Calculated properties

With harmonic transition-state theory on optB88-vdW//rev-vdW-DF2, we obtain for the reaction CH3CH2CH* → CH3CH2C* + H* on Si-terminated IrSi(011) (axes b < a < c) (remark: the same calculation in rev-vdW-DF2 missed its lab check on barriers) a log₁₀ of the forward rate constant k_f (s⁻¹) at 200 °C of 1.7, a log₁₀ of the forward rate constant k_f (s⁻¹) at 300 °C of 3.8, a log₁₀ of the forward rate constant k_f (s⁻¹) at 400 °C of 5.2 and a log10 of the reverse rate constant in s⁻¹ at 300 °C, per site at unit coverages of 6.9.

Calculations on removal of the CH3NC(CH3)NCH2 ligand from adsorbed Ru(CH3NC(CH3)NCH2) on Ru(0001) to form Ru* + CH3NC(CH3)NCH2* with harmonic transition-state theory on rev-vdW-DF2 (remark: this method missed its lab check on barriers) yield a log₁₀ of the forward rate constant k_f (s⁻¹) at 200 °C of 6.9, a log₁₀ of the forward rate constant k_f (s⁻¹) at 300 °C of 7.9, a log₁₀ of the forward rate constant k_f (s⁻¹) at 400 °C of 8.6 and a log10 of the reverse rate constant in s⁻¹ at 300 °C, per site at unit coverages of 6.1.